First-principles data

* wurtzite AlN [P63mc], Ga on Al's site next to Li on Al's site, charge 0, spin 1, about Cs symmetry, nucleus: N with 3 Al at 1.83 to 1.86 Å and 1 Li at 1.90 Å, 3.4 Å from the atom with the most spin, mean of 2 alike: HSE06 hybrid DFT ¹⁴N isotropic hyperfine coupling constant 2.68 MHz, dipolar hyperfine coupling T of ¹⁴N (A∥ = A$_{iso}$ + 2T) 1.82 MHz, ¹⁴N NQCC -0.55 MHz, EFG asymmetry (V$_{xx}$ − V$_{yy}$)/V$_{zz}$ 0.53, spin density integrated over the atom's Voronoi cell 0.080 electrons, atomic s spin population ρ$_{s}$ (PAW sphere) 0.003 electrons
* BN [F-43m], Co$_\text{B}$ defect, charge -1, spin 3/2, about Td symmetry, nucleus: N with 4 B at 1.56 to 1.58 Å, 3.0 Å from the atom with the most spin, mean of 12 alike: PBEsol on HSE06 geometries ¹⁴N isotropic hyperfine coupling constant 0.56 MHz, dipolar hyperfine coupling T of ¹⁴N (A∥ = A$_{iso}$ + 2T) 0.18 MHz, ¹⁴N NQCC -0.20 MHz, spin density integrated over the atom's Voronoi cell 0.007 electrons
* GaN, (V$_\text{Ga}$–Be$_\text{Ga}$) defect complex, charge -1, spin 3/2, about C1 symmetry, nucleus: N with 1 Be at 1.76 Å and 2 Ga at 1.93 Å, with the most spin: r2SCAN on HSE06 geometries (remark: in a test radical the isotropic part was over 25% off the all-electron value) ¹⁴N isotropic hyperfine coupling constant 18.8 MHz, dipolar hyperfine coupling T of ¹⁴N (A∥ = A$_{iso}$ + 2T) 12.8 MHz
* Si$_{2}$N$_{2}$O [Cmc2$_{1}$], (B$_\text{Si}$–Al$_\text{Si}$) defect complex, charge -1, spin 1/2, about C1 symmetry, nucleus: N with 3 Si at 1.72 to 1.74 Å, 2.85 Å from the atom with the most spin: HSE06 hybrid DFT ¹⁴N isotropic hyperfine coupling constant 4.10 MHz, dipolar hyperfine coupling T of ¹⁴N (A∥ = A$_{iso}$ + 2T) 1.59 MHz, ¹⁴N NQCC -2.22 MHz, EFG asymmetry (V$_{xx}$ − V$_{yy}$)/V$_{zz}$ 0.19, spin density integrated over the atom's Voronoi cell 0.027 electrons, atomic s spin population ρ$_{s}$ (PAW sphere) 0.002 electrons